gas-phase dissociation NbCl5(NHMe2) → NbCl5 + HNMe2 / PBE0-D3(BJ)//ωB97X-D3(BJ) (remark: not checked against measurements) / bond strength (BDE, 0 K): 1.16 eV
the gas-phase dissociation W(CO)4(thf) → W(CO)3(thf) + CO, thf: tetrahydrofuran / PBE0-D3(BJ)//ωB97X-D3(BJ) (remark: not checked against measurements) / bond strength (BDE, 0 K): 2.01 eV
gas-phase dissociation AlCl2(StBu) → AlCl(StBu) + Cl / CCSD(T)//ωB97X-D3(BJ) (remark: not checked against measurements) / bond strength (BDE, 0 K): 5.00 eV
the gas-phase dissociation SiF3(iPr-amd) → SiF2(iPr-amd) + F, iPr-amd: N,N'-diisopropylacetamidinato / ωB97M-V//ωB97X-D3(BJ) (remark: not checked against measurements) / bond strength (BDE, 0 K): 6.97 eV
the gas-phase dissociation TiCl3(Me-amd) → TiCl2(Me-amd) + Cl, Me-amd: N,N'-dimethylacetamidinato / B2GP-PLYP-D3(BJ)//ωB97X-D3(BJ) (remark: not checked against measurements) / bond strength (BDE, 0 K): 3.55 eV
the gas-phase dissociation MgCp(SiH3) → MgCp + SiH3 / B2GP-PLYP-D3(BJ)//ωB97X-D3(BJ) (remark: not checked against measurements) / bond strength (BDE, 0 K): 2.58 eV
the gas-phase dissociation GeH2(NMe2)2 → GeH(NMe2)2 + H / CCSD(T)//ωB97X-D3(BJ) (remark: not checked against measurements) / bond strength (BDE, 0 K): 3.47 eV
gas-phase dissociation ScEt2(NH2) → ScEt2 + NH2 / PBE0-D3(BJ)//ωB97X-D3(BJ) (remark: not checked against measurements) / bond strength (BDE, 0 K): 4.30 eV